Computed values

compound & symmetry & theory & result & observed \\
\hline
RhGa3 & Cmcm & r2SCAN & electron phonon coupling lambda 0.56; three lowest branches share of lambda 35 %; superconducting temperature 1.5 K; superconducting temperature anisotropic 1.6 K; superconducting temperature by McMillan's formula 1.7 K; superconducting temperature by Allen and Dynes formula 1.8 K & - \\
delta-TiN & - & r2SCAN & electron phonon coupling lambda 0.75; three lowest branches share of lambda 77 %; superconducting temperature 12 K; superconducting temperature anisotropic 12 K; superconducting temperature by McMillan's formula 12 K; superconducting temperature by Allen and Dynes formula 13 K & superconducting temperature = 5.49 K \\
CaPdIn₄ & Cmcm, no. 63 & r2SCAN & electron phonon coupling lambda 0.37; three lowest branches share of lambda 19 %; superconducting temperature 0.00 K; superconducting temperature anisotropic 0.10 K; Sommerfeld coefficient with phonon enhancement 6.0 mJ/(K² mol of formula units); states of both spins at Fermi level 0.31 per eV per atom & - \\
La₂Rh₂Au & Cmmm, no. 65 & PBEsol + SOC & electron phonon coupling lambda 0.77; three lowest branches share of lambda 28 %; superconducting temperature 3.2 K; superconducting temperature anisotropic 4.0 K; superconducting temperature by McMillan's formula 3.4 K; superconducting temperature by Allen and Dynes formula 3.6 K & - \\